Computed values

La3NSe3 (Pnma, #62) was studied in r2SCAN+rVV10, where its Pugh's ductility index (B/G) equals 1.92, its longitudinal elastic wave velocity (v_l) equals 3.79 km/s, its v_t equals 2.10 km/s, its average sound speed v_avg equals 2.34 km/s, its Debye temperature equals 234 K and its minimum phonon thermal conductivity equals 0.50 W/m-K.
Within r2SCAN+U+rVV10, TlMo2O2Cl7 (P-1, #2) is found to have a Pugh's ductility index (B/G) of 2.22, a longitudinal elastic wave velocity (v_l) of 2.71 km/s, a v_t of 1.44 km/s, an average sound speed v_avg of 1.61 km/s, a Debye temperature of 167 K and a minimum phonon thermal conductivity of 0.38 W/m-K.
Within r2SCAN, Hf2CoNiIr2Al2 (P-4m2, #115) (remark: metallic, and in good metals electrons carry most of the heat) is found to have a Pugh's ductility index (B/G) of 2.72, a longitudinal elastic wave velocity (v_l) of 4.82 km/s, a v_t of 2.40 km/s, an average sound speed v_avg of 2.69 km/s, a Debye temperature of 326 K and a minimum phonon thermal conductivity of 0.89 W/m-K.
Mg2RhAu6 (C2/m, #12) was studied in r2SCAN (remark: metallic, and in good metals electrons carry most of the heat), where its Pugh's ductility index (B/G) equals 3.70, its longitudinal elastic wave velocity (v_l) equals 3.54 km/s, its v_t equals 1.58 km/s, its average sound speed v_avg equals 1.78 km/s, its Debye temperature equals 207 K and its minimum phonon thermal conductivity equals 0.57 W/m-K.
Sr3Cu4Al2 (C2/m) was studied in r2SCAN (remark: metallic, and in good metals electrons carry most of the heat), where its Pugh's ductility index (B/G) equals 1.82, its longitudinal elastic wave velocity (v_l) equals 4.00 km/s, its v_t equals 2.25 km/s, its average sound speed v_avg equals 2.50 km/s, its Debye temperature equals 263 K and its minimum phonon thermal conductivity equals 0.59 W/m-K.
Within r2SCAN, Pd2PtGe4 (C2/m, #12) (remark: metallic, and in good metals electrons carry most of the heat) is found to have a Pugh's ductility index (B/G) of 2.39, a longitudinal elastic wave velocity (v_l) of 4.49 km/s, a v_t of 2.33 km/s, an average sound speed v_avg of 2.60 km/s, a Debye temperature of 301 K and a minimum phonon thermal conductivity of 0.77 W/m-K.
Zr2V4Ga3N3 (C2/c, #15) was studied in r2SCAN (remark: metallic, and in good metals electrons carry most of the heat), where its Pugh's ductility index (B/G) equals 1.33, its longitudinal elastic wave velocity (v_l) equals 6.62 km/s, its v_t equals 4.06 km/s, its average sound speed v_avg equals 4.48 km/s, its Debye temperature equals 571 K and its minimum phonon thermal conductivity equals 1.5 W/m-K.
Within r2SCAN+rVV10, Sr3AsN (Pnma, #62) is found to have a Pugh's ductility index (B/G) of 1.55, a longitudinal elastic wave velocity (v_l) of 4.66 km/s, a v_t of 2.74 km/s, an average sound speed v_avg of 3.04 km/s, a Debye temperature of 306 K and a minimum phonon thermal conductivity of 0.64 W/m-K.
Within r2SCAN, MgAu6Zn (P4/mmm) (remark: metallic, and in good metals electrons carry most of the heat) is found to have a Pugh's ductility index (B/G) of 6.21, a longitudinal elastic wave velocity (v_l) of 3.26 km/s, a v_t of 1.19 km/s, an average sound speed v_avg of 1.35 km/s, a Debye temperature of 156 K and a minimum phonon thermal conductivity of 0.47 W/m-K.
Within r2SCAN+rVV10, C9H16N2O3 (P-1, #2) is found to have a Pugh's ductility index (B/G) of 2.08, a longitudinal elastic wave velocity (v_l) of 4.20 km/s, a v_t of 2.27 km/s, an average sound speed v_avg of 2.53 km/s, a Debye temperature of 376 K and a minimum phonon thermal conductivity of 1.2 W/m-K.
MgPd4Bi (C2/m, #12) was studied in r2SCAN (remark: metallic, and in good metals electrons carry most of the heat), where its Pugh's ductility index (B/G) equals 4.60, its longitudinal elastic wave velocity (v_l) equals 3.86 km/s, its v_t equals 1.59 km/s, its average sound speed v_avg equals 1.79 km/s, its Debye temperature equals 208 K and its minimum phonon thermal conductivity equals 0.60 W/m-K.
Within r2SCAN, CaPdAu6 (P4/mmm, #123) (remark: metallic, and in good metals electrons carry most of the heat) is found to have a Pugh's ductility index (B/G) of 8.71, a longitudinal elastic wave velocity (v_l) of 3.01 km/s, a v_t of 0.95 km/s, an average sound speed v_avg of 1.08 km/s, a Debye temperature of 123 K and a minimum phonon thermal conductivity of 0.40 W/m-K.
Within r2SCAN, Y2RhSb (P2_1/m, #11) (remark: metallic, and in good metals electrons carry most of the heat) is found to have a Pugh's ductility index (B/G) of 2.25, a longitudinal elastic wave velocity (v_l) of 4.40 km/s, a v_t of 2.33 km/s, an average sound speed v_avg of 2.60 km/s, a Debye temperature of 266 K and a minimum phonon thermal conductivity of 0.60 W/m-K.
Within r2SCAN+U, 3R-AgNiO2 (R-3m, #166) is found to have a Pugh's ductility index (B/G) of 4.34, a longitudinal elastic wave velocity (v_l) of 5.30 km/s, a v_t of 2.23 km/s, an average sound speed v_avg of 2.52 km/s, a Debye temperature of 332 K and a minimum phonon thermal conductivity of 1.1 W/m-K.
Within r2SCAN, BaPtSi2 (Pmmn, #59) (remark: metallic, and in good metals electrons carry most of the heat) is found to have a Pugh's ductility index (B/G) of 2.40, a longitudinal elastic wave velocity (v_l) of 4.01 km/s, a v_t of 2.08 km/s, an average sound speed v_avg of 2.32 km/s, a Debye temperature of 245 K and a minimum phonon thermal conductivity of 0.57 W/m-K.
Within r2SCAN, YRuSn2 (Cmcm) (remark: metallic, and in good metals electrons carry most of the heat) is found to have a Pugh's ductility index (B/G) of 2.22, a longitudinal elastic wave velocity (v_l) of 4.59 km/s, a v_t of 2.44 km/s, an average sound speed v_avg of 2.72 km/s, a Debye temperature of 291 K and a minimum phonon thermal conductivity of 0.68 W/m-K.
Within r2SCAN, SrAg2V4O12 (P4/nbm) is found to have a Pugh's ductility index (B/G) of 2.68, a longitudinal elastic wave velocity (v_l) of 4.61 km/s, a v_t of 2.30 km/s, an average sound speed v_avg of 2.58 km/s, a Debye temperature of 315 K and a minimum phonon thermal conductivity of 0.86 W/m-K.
AgPN2 (I-42d) was studied in r2SCAN, where its Pugh's ductility index (B/G) equals 2.24, its longitudinal elastic wave velocity (v_l) equals 7.10 km/s, its v_t equals 3.75 km/s, its average sound speed v_avg equals 4.20 km/s, its Debye temperature equals 561 K and its minimum phonon thermal conductivity equals 1.6 W/m-K.
Within r2SCAN+U, AgMnF4 (P2_1/c, #14) is found to have a Pugh's ductility index (B/G) of 2.75, a longitudinal elastic wave velocity (v_l) of 4.20 km/s, a v_t of 2.08 km/s, an average sound speed v_avg of 2.34 km/s, a Debye temperature of 296 K and a minimum phonon thermal conductivity of 0.84 W/m-K.
Within r2SCAN, Cs2KScF6 (Fm-3m, #225) is found to have a Pugh's ductility index (B/G) of 2.00, a longitudinal elastic wave velocity (v_l) of 3.98 km/s, a v_t of 2.18 km/s, an average sound speed v_avg of 2.43 km/s, a Debye temperature of 270 K and a minimum phonon thermal conductivity of 0.65 W/m-K.
BSe (R3m) was studied in r2SCAN+rVV10, where its Pugh's ductility index (B/G) equals 1.32, its longitudinal elastic wave velocity (v_l) equals 4.78 km/s, its v_t equals 2.93 km/s, its average sound speed v_avg equals 3.24 km/s, its Debye temperature equals 380 K and its minimum phonon thermal conductivity equals 0.92 W/m-K.
Within r2SCAN+rVV10, Tl5I2Br3 (C2/m, #12) is found to have a Pugh's ductility index (B/G) of 3.47, a longitudinal elastic wave velocity (v_l) of 1.95 km/s, a v_t of 0.89 km/s, an average sound speed v_avg of 1.00 km/s, a Debye temperature of 88 K and a minimum phonon thermal conductivity of 0.18 W/m-K.
Sc4SnTe4 (C2/m, #12) was studied in r2SCAN+rVV10 (remark: metallic, and in good metals electrons carry most of the heat), where its Pugh's ductility index (B/G) equals 1.53, its longitudinal elastic wave velocity (v_l) equals 4.08 km/s, its v_t equals 2.42 km/s, its average sound speed v_avg equals 2.68 km/s, its Debye temperature equals 263 K and its minimum phonon thermal conductivity equals 0.54 W/m-K.
Within r2SCAN, Sr2Ag4Zn3Sn (P-4m2) (remark: metallic, and in good metals electrons carry most of the heat) is found to have a Pugh's ductility index (B/G) of 3.63, a longitudinal elastic wave velocity (v_l) of 3.44 km/s, a v_t of 1.54 km/s, an average sound speed v_avg of 1.74 km/s, a Debye temperature of 184 K and a minimum phonon thermal conductivity of 0.46 W/m-K.
BaYFeO4 (Pnma) was studied in r2SCAN+U, where its Pugh's ductility index (B/G) equals 1.96, its longitudinal elastic wave velocity (v_l) equals 6.28 km/s, its v_t equals 3.46 km/s, its average sound speed v_avg equals 3.86 km/s, its Debye temperature equals 479 K and its minimum phonon thermal conductivity equals 1.3 W/m-K.
MnZn6Ga2 (C2/m, #12) was studied in r2SCAN (remark: metallic, and in good metals electrons carry most of the heat), where its Pugh's ductility index (B/G) equals 2.98, its longitudinal elastic wave velocity (v_l) equals 4.01 km/s, its v_t equals 1.93 km/s, its average sound speed v_avg equals 2.17 km/s, its Debye temperature equals 265 K and its minimum phonon thermal conductivity equals 0.73 W/m-K.
Y4MgRh5 (P4/mmm, #123) was studied in r2SCAN (remark: metallic, and in good metals electrons carry most of the heat), where its Pugh's ductility index (B/G) equals 2.56, its longitudinal elastic wave velocity (v_l) equals 4.77 km/s, its v_t equals 2.42 km/s, its average sound speed v_avg equals 2.71 km/s, its Debye temperature equals 303 K and its minimum phonon thermal conductivity equals 0.75 W/m-K.
Within r2SCAN, 2-MnP4 (P-1) is found to have a Pugh's ductility index (B/G) of 1.12, a longitudinal elastic wave velocity (v_l) of 8.74 km/s, a v_t of 5.58 km/s, an average sound speed v_avg of 6.13 km/s, a Debye temperature of 749 K and a minimum phonon thermal conductivity of 1.9 W/m-K.
Within r2SCAN, Nb3Si (I-4, #82) (remark: metallic, and in good metals electrons carry most of the heat) is found to have a Pugh's ductility index (B/G) of 2.75, a longitudinal elastic wave velocity (v_l) of 6.07 km/s, a v_t of 3.01 km/s, an average sound speed v_avg of 3.37 km/s, a Debye temperature of 390 K and a minimum phonon thermal conductivity of 1.0 W/m-K. When Nb3Si (A15, Pm-3n) is measured, the Debye temperature is 310 K.
Ti3CS (Cmcm, #63) was studied in r2SCAN (remark: metallic, and in good metals electrons carry most of the heat), where its Pugh's ductility index (B/G) equals 1.59, its longitudinal elastic wave velocity (v_l) equals 8.13 km/s, its v_t equals 4.75 km/s, its average sound speed v_avg equals 5.27 km/s, its Debye temperature equals 669 K and its minimum phonon thermal conductivity equals 1.8 W/m-K.
Within r2SCAN, Cu2GeSe2S (Imm2, #44) is found to have a Pugh's ductility index (B/G) of 2.39, a longitudinal elastic wave velocity (v_l) of 4.59 km/s, a v_t of 2.38 km/s, an average sound speed v_avg of 2.66 km/s, a Debye temperature of 290 K and a minimum phonon thermal conductivity of 0.70 W/m-K.
ZrFeIn5 (P4/mmm, #123) was studied in r2SCAN (remark: metallic, and in good metals electrons carry most of the heat), where its Pugh's ductility index (B/G) equals 2.16, its longitudinal elastic wave velocity (v_l) equals 4.02 km/s, its v_t equals 2.15 km/s, its average sound speed v_avg equals 2.40 km/s, its Debye temperature equals 257 K and its minimum phonon thermal conductivity equals 0.60 W/m-K.